DD-PBE0 gives AlGaAs₂ (#25) a computed Eg of 1.6 eV. AM05 predicts that AlPtZr (#194) has a computed Eg of 0.0 eV. HSE06 gives AlGaCu₂Te₂Se₂ (#5) a computed Eg of 1.5 eV. HSE06 predicts that Ga₂Lu₂P₂SbAs (#3) (lattice fixed to that of In₂Ga₂P₂SbAs) has a computed Eg of 0.9 eV.